DFT results

[r2SCAN meta-GGA] Pd3As [I-4, tetragonal], crystal structure from r2SCAN: mean Fermi velocity = 3.56 ×10⁵ m/s
[r²SCAN+SOC] indium (In) [I4/mmm, tetragonal], crystal structure from r2SCAN: mean Fermi velocity = 17.0 ×10⁵ m/s
[HSE06 hybrid DFT] Ir2ZnB2 [I4/mmm], r2SCAN structure: mean Fermi velocity = 7.39 ×10⁵ m/s
[LAK] PdTiGe [Pnma, orthorhombic], after r2SCAN structural relaxation, unit cell with b < a < c (remark: its Fermi surface is small, so slight doping could change this greatly): mean Fermi velocity = 2.27 ×10⁵ m/s
[GGA-PBEsol] CuHf5Sb3 [P63/mcm, hexagonal], crystal structure from r2SCAN: mean Fermi velocity = 4.13 ×10⁵ m/s
[GGA-PBEsol] RuHfGe [P-62m, hexagonal], crystal structure from r2SCAN: mean Fermi velocity = 5.05 ×10⁵ m/s
[r²SCAN+SOC] Sr2Nb5O9 [P4/mmm], r2SCAN structure: mean Fermi velocity = 5.79 ×10⁵ m/s
[LAK] Ga2Ir [Cmcm, orthorhombic], r²SCAN meta-GGA geometry, axes labelled b, c, a from longest to shortest: mean Fermi velocity = 9.08 ×10⁵ m/s
[GGA-PBEsol] InAu2Y2 [P4/mbm, tetragonal], crystal structure from r2SCAN: mean Fermi velocity = 4.82 ×10⁵ m/s
[r2SCAN meta-GGA] B2 TiOs [Pm-3m], r2SCAN structure: mean Fermi velocity = 7.88 ×10⁵ m/s
[r2SCAN meta-GGA] Pb2Pd [I4/mcm, tetragonal], crystal structure from r2SCAN: mean Fermi velocity = 8.48 ×10⁵ m/s
[r2SCAN meta-GGA] L12 Pt3Zn [Pm-3m], r2SCAN structure: mean Fermi velocity = 5.94 ×10⁵ m/s
[GGA-PBEsol] A15 triniobium aluminide [Pm-3n, cubic], crystal structure from r2SCAN (remark: the lattice has imaginary phonons at 295 K in one or more functionals): mean Fermi velocity = 2.89 ×10⁵ m/s
[GGA-PBEsol] hexagonal close-packed zirconium, crystal structure from r2SCAN: mean Fermi velocity = 4.38 ×10⁵ m/s
[HSE06 hybrid DFT] Pd2Nb [Immm, orthorhombic], r2SCAN-relaxed structure, a < b < c: mean Fermi velocity = 7.31 ×10⁵ m/s
[r²SCAN+SOC] LiMg2Ga [Fm-3m], r2SCAN structure: mean Fermi velocity = 7.00 ×10⁵ m/s